First-principles data

r²SCAN run on Ba₃Ag₂In₄ (#12) finished: unscreened Drude plasma energy = 2.41 eV, minimum unscreened plasma energy over polarizations = 1.93 eV, lowest bulk plasmon energy = 9.43 eV, plasmonic FOM (−Re ε/Im ε) at 633 nm = 0.31, solar absorptivity of the opaque material = 43 %, luminous transmittance of a 10 nm thick film = 34 %
r²SCAN run on Ag2Se (Cmcm) finished: unscreened Drude plasma energy = 1.69 eV, minimum unscreened plasma energy over polarizations = 0.98 eV, lowest bulk plasmon energy = 12.03 eV, interband absorption onset energy = 0.40 eV, solar absorptivity of the opaque material = 63 %, luminous transmittance of a 10 nm thick film = 37 %
r²SCAN run on ordered Zr₀.₅Ti₀.₅Fe (#123) finished: unscreened Drude plasma energy = 5.62 eV, lowest bulk plasmon energy = 14.83 eV, solar absorptivity of the opaque material = 43 %, luminous transmittance of a 10 nm thick film = 25 %, bandwidth of hyperbolic dispersion = 0.00 eV, average interband ε₂ between 800 and 2500 nm = 24
r²SCAN run on B19 MoPt finished: unscreened Drude plasma energy = 5.22 eV, minimum unscreened plasma energy over polarizations = 3.62 eV, lowest bulk plasmon energy = 12.81 eV, solar absorptivity of the opaque material = 38 %, luminous transmittance of a 10 nm thick film = 13 %, bandwidth of hyperbolic dispersion = 0.00 eV
r²SCAN run on SrMg₆Ag₆ (#71) finished: unscreened Drude plasma energy = 5.49 eV, minimum unscreened plasma energy over polarizations = 5.22 eV, lowest bulk plasmon energy = 9.27 eV, plasmonic FOM (−Re ε/Im ε) at 633 nm = 3.1, solar absorptivity of the opaque material = 15 %, luminous transmittance of a 10 nm thick film = 44 %
r²SCAN run on Y4GaC2Bi (P-6m2) finished: unscreened Drude plasma energy = 4.09 eV, minimum unscreened plasma energy over polarizations = 0.31 eV, lowest bulk plasmon energy = 5.36 eV, solar absorptivity of the opaque material = 50 %, luminous transmittance of a 10 nm thick film = 37 %, bandwidth of hyperbolic dispersion = 0.51 eV
r²SCAN run on RhAgSn₄ (#140) finished: unscreened Drude plasma energy = 3.41 eV, minimum unscreened plasma energy over polarizations = 2.83 eV, lowest bulk plasmon energy = 13.47 eV, plasmonic FOM (−Re ε/Im ε) at 633 nm = 0.13, solar absorptivity of the opaque material = 36 %, luminous transmittance of a 10 nm thick film = 16 %
r²SCAN run on Ti (P63/mmc) finished: unscreened Drude plasma energy = 3.91 eV, minimum unscreened plasma energy over polarizations = 3.84 eV, lowest bulk plasmon energy = 6.56 eV, plasmonic FOM (−Re ε/Im ε) at 633 nm = 0.00, solar absorptivity of the opaque material = 40 %, luminous transmittance of a 10 nm thick film = 21 %
r²SCAN run on CaIr₂Ga₂ (#129) finished: unscreened Drude plasma energy = 3.86 eV, minimum unscreened plasma energy over polarizations = 2.49 eV, lowest bulk plasmon energy = 13.76 eV, plasmonic FOM (−Re ε/Im ε) at 633 nm = 0.13, solar absorptivity of the opaque material = 39 %, luminous transmittance of a 10 nm thick film = 21 %
r2SCAN+rVV10 run on Pt2IrTe6 (C2/m) finished: unscreened Drude plasma energy = 2.35 eV, minimum unscreened plasma energy over polarizations = 1.76 eV, lowest bulk plasmon energy = 18.73 eV, solar absorptivity of the opaque material = 54 %, luminous transmittance of a 10 nm thick film = 28 %, bandwidth of hyperbolic dispersion = 0.00 eV
r²SCAN run on ScCu₃Ge₂ (#12) finished: unscreened Drude plasma energy = 4.16 eV, minimum unscreened plasma energy over polarizations = 2.93 eV, lowest bulk plasmon energy = 16.05 eV, plasmonic FOM (−Re ε/Im ε) at 633 nm = 0.10, solar absorptivity of the opaque material = 42 %, luminous transmittance of a 10 nm thick film = 23 %
r²SCAN run on MgRh₈ (#139) finished: unscreened Drude plasma energy = 4.46 eV, minimum unscreened plasma energy over polarizations = 4.34 eV, lowest bulk plasmon energy = 8.64 eV, plasmonic FOM (−Re ε/Im ε) at 633 nm = 0.89, solar absorptivity of the opaque material = 21 %, luminous transmittance of a 10 nm thick film = 13 %
r²SCAN run on BaAlSn₃ (#63) finished: unscreened Drude plasma energy = 5.06 eV, minimum unscreened plasma energy over polarizations = 1.57 eV, lowest bulk plasmon energy = 11.68 eV, solar absorptivity of the opaque material = 37 %, luminous transmittance of a 10 nm thick film = 20 %, bandwidth of hyperbolic dispersion = 0.69 eV
r²SCAN run on Ba₂Rh₃AgSn₄ (#115) finished: unscreened Drude plasma energy = 3.80 eV, minimum unscreened plasma energy over polarizations = 2.30 eV, lowest bulk plasmon energy = 11.19 eV, plasmonic FOM (−Re ε/Im ε) at 633 nm = 0.64, solar absorptivity of the opaque material = 39 %, luminous transmittance of a 10 nm thick film = 42 %
r²SCAN run on CaScNi₂Si₄ (#38) finished: unscreened Drude plasma energy = 4.75 eV, minimum unscreened plasma energy over polarizations = 3.55 eV, lowest bulk plasmon energy = 16.86 eV, solar absorptivity of the opaque material = 47 %, luminous transmittance of a 10 nm thick film = 28 %, bandwidth of hyperbolic dispersion = 0.00 eV
r²SCAN run on HfTa₄Nb₂ (#40) finished: unscreened Drude plasma energy = 2.42 eV, minimum unscreened plasma energy over polarizations = 2.15 eV, lowest bulk plasmon energy = 20.93 eV, plasmonic FOM (−Re ε/Im ε) at 633 nm = 0.33, solar absorptivity of the opaque material = 33 %, luminous transmittance of a 10 nm thick film = 17 %
r²SCAN run on LaPd₆P₄ (#187) finished: unscreened Drude plasma energy = 3.23 eV, minimum unscreened plasma energy over polarizations = 2.83 eV, lowest bulk plasmon energy = 16.63 eV, plasmonic FOM (−Re ε/Im ε) at 633 nm = 0.14, solar absorptivity of the opaque material = 45 %, luminous transmittance of a 10 nm thick film = 38 %
r²SCAN run on TiNi4Ge (C2/m) finished: unscreened Drude plasma energy = 3.75 eV, minimum unscreened plasma energy over polarizations = 3.27 eV, lowest bulk plasmon energy = 16.50 eV, solar absorptivity of the opaque material = 43 %, luminous transmittance of a 10 nm thick film = 20 %, bandwidth of hyperbolic dispersion = 0.00 eV
r²SCAN run on Er₂Al₃Ge₄ (#64) finished: unscreened Drude plasma energy = 3.75 eV, minimum unscreened plasma energy over polarizations = 1.90 eV, lowest bulk plasmon energy = 16.18 eV, solar absorptivity of the opaque material = 36 %, luminous transmittance of a 10 nm thick film = 12 %, bandwidth of hyperbolic dispersion = 0.00 eV
r²SCAN run on Mg₄Rh₂AgAu (#166) finished: unscreened Drude plasma energy = 5.98 eV, minimum unscreened plasma energy over polarizations = 5.84 eV, lowest bulk plasmon energy = 10.91 eV, plasmonic FOM (−Re ε/Im ε) at 633 nm = 0.83, solar absorptivity of the opaque material = 31 %, luminous transmittance of a 10 nm thick film = 40 %
r²SCAN run on YMo₂Al₄ (#139) finished: unscreened Drude plasma energy = 3.59 eV, minimum unscreened plasma energy over polarizations = 3.39 eV, lowest bulk plasmon energy = 16.96 eV, solar absorptivity of the opaque material = 46 %, luminous transmittance of a 10 nm thick film = 29 %, bandwidth of hyperbolic dispersion = 0.00 eV
r²SCAN run on LaRh₃Sb (#74) finished: unscreened Drude plasma energy = 3.56 eV, minimum unscreened plasma energy over polarizations = 3.28 eV, lowest bulk plasmon energy = 11.78 eV, plasmonic FOM (−Re ε/Im ε) at 633 nm = 0.17, solar absorptivity of the opaque material = 40 %, luminous transmittance of a 10 nm thick film = 23 %
r²SCAN run on HfCu₂ (#191) finished: unscreened Drude plasma energy = 4.61 eV, minimum unscreened plasma energy over polarizations = 4.42 eV, lowest bulk plasmon energy = 14.37 eV, plasmonic FOM (−Re ε/Im ε) at 633 nm = 0.51, solar absorptivity of the opaque material = 36 %, luminous transmittance of a 10 nm thick film = 22 %
r²SCAN run on ordered LaIn₀.₅Ga₁.₅ (#69) finished: unscreened Drude plasma energy = 3.57 eV, minimum unscreened plasma energy over polarizations = 3.10 eV, lowest bulk plasmon energy = 12.59 eV, solar absorptivity of the opaque material = 51 %, luminous transmittance of a 10 nm thick film = 30 %, bandwidth of hyperbolic dispersion = 0.00 eV